Simulation summary

non-defect Hf-O bond near the interface of a-In2O3 covered by a-HfO2 (2.0 Å into the amorphous HfO2 from interface 1, total charge 0, reaction: Hf-O + H2 → Hf-H + H-O) was studied in r2SCAN + harmonic transition-state theory (remark: one path at one site in one model; may include a change elsewhere in the stack; only H's modes are counted; no tunnelling; not checked against measurements), where its kinetic isotope effect on the forward rate, hydrogen over deuterium (at 125 °C) equals 2.6, its kinetic isotope effect on the forward rate, hydrogen over deuterium (at 400 °C) equals 2.2, its kinetic isotope effect on the reverse rate, hydrogen over deuterium (at 125 °C) equals 2.8 and its kinetic isotope effect on the reverse rate, hydrogen over deuterium (at 400 °C) equals 2.0.
Within r2SCAN + harmonic transition-state theory, a C dangling bond (three Si back bonds) near the interface of SiO2 with the polar faces of 4H-SiC (0.8 Å into the 4H-SiC from interface 2, the C face, (000-1), of 4H-SiC against SiO2, total charge 0, reaction: C-F + H2O → C-OH + HF) (remark: one path at one site in one model; an end point may not be fully relaxed; the reactants have a lower arrangement; only H's modes are counted, with one too many at the saddle; no tunnelling; not checked against measurements) is found to have a kinetic isotope effect on the forward rate, hydrogen over deuterium (at 125 °C) of 1.1 and a kinetic isotope effect on the forward rate, hydrogen over deuterium (at 400 °C) of 1.1.